Simulation summary

4H-zinc monosulfide [P63mc], initial structure: P63mc, variant 2 by PBE → total energy with respect to the P63mc structure (form 1) 0.66 meV atom⁻¹
zinc-blende hafnium(IV) carbide [F-43m] by PBE → total energy with respect to the P63mc structure (form 1) 89.63 meV atom⁻¹
4H-carborundum, initial structure: P63mc, variant 2 by LDA → total energy with respect to the P63mc structure (form 1) -0.16 meV atom⁻¹